Computed values

* Al3 In1 P2 Sb2 (#35), neutral antisite antimony on the indium sublattice, 32-atom cell, chemical potentials of the pure elements: r²SCAN defect formation energy 1.72 eV
* Au1 Cu2 Rh1 (#123), neutral gold vacancy, 32-atom cell, chemical potentials of the pure elements: SevenNet-0 (machine-learned potential) defect formation energy 0.36 eV